Calculated properties

Within r2SCAN+rVV10, rhombohedral Bi2Te3 (0001) on orthorhombic Cu3PSe4 (010) is found to have a work of separation of 0.28 J m-2, a minimum atom–atom distance between film and substrate of 3.53 angstrom and an interfacial dipole shift of 0.00 eV.